First-principles data

Within r2SCAN+rVV10, the band of the symmetric N-C stretch of CH3 bonded to N (mixed with the rock of CH3 bonded to N; one mode per cell) at the reacting site after the step O-Hf(C5H5)(NMe2)2* → O-HfH(C5H5)(NMe2)* + MeN=CH2 (earlier: HfCp(NMe2)3 binds at O-H and loses NMe2 as HNMe2) on α-cristobalite SiO2(101) with 4.9 single silanols per nm² (1.6 nm² cell) (remark: not checked against measurements; the product may have lower forms) is found to have an infrared band strength per cell for out-of-plane polarisation of 8.2 km/mol. The band of the antisymmetric C-H stretch of CH3 bonded to N (mixed with the antisymmetric C-H stretch of CH3 bonded to C; the higher in wavenumber of 2 such; 6 modes per cell) at the reacting site after the step Hf(NEtMe)4 → Hf(NEtMe)3* + NEtMe* on unpassivated Si(100) reconstructed into asymmetric dimers with p(2×2) periodicity (cell area 1.2 nm²) was studied in GGA-PBEsol (remark: not checked against measurements; the product may have lower forms; rough, from few k-points), where its infrared intensity per cell, sum of the two in-plane polarizations equals 88 km/mol.